With r2SCAN on HSE06 geometries, we obtain for a P-on-N substitution paired with a Li-on-Ga substitution (P_N–Li_Ga) in α-GaN (charge +1, spin 1/2, about C1 symmetry, nucleus: Li with 3 N at 1.88 to 2.00 Å, 1 P at 2.28 Å and 3 Ga at 2.49 to 2.72 Å, part of the defect, 2.28 Å from the atom with the most spin) (remark: this charge is never the stable one) an isotropic hyperfine constant a(⁷Li) of 7.68 MHz, a lithium-7 axial hyperfine parameter (A∥ − a_iso)/2 of 1.01 MHz, a ⁷Li quadrupolar coupling constant CQ of -0.41 MHz and an atomic spin population (Voronoi partitioning) of 0.018 electrons.
With r2SCAN on HSE06 geometries, we obtain for the Li interstitial paired with a Be-on-Ga substitution (Li_i–Be_Ga) in β-Ga2O3 (charge +1, spin 1/2, on the Ga site with 4 O at a mean 1.84 Å, about Cs symmetry, nucleus: Li with 4 O at 1.78 to 1.97 Å, 1 Be at 2.34 Å and 1 Ga at 2.36 Å, part of the defect, 1.97 Å from the atom with the most spin) an isotropic hyperfine constant a(⁷Li) of -2.22 MHz, a lithium-7 axial hyperfine parameter (A∥ − a_iso)/2 of 2.55 MHz, a ⁷Li quadrupolar coupling constant CQ of -0.16 MHz and an atomic spin population (Voronoi partitioning) of -0.003 electrons.